First-principles data

compound & symmetry & system & theory & calculated band-gap energy [eV] \\
\hline
Ti₂HfN₃ & C2/m, #12 & (001) plane strained biaxially by -1.5% & DFT (PBEsol) & 0.00 \\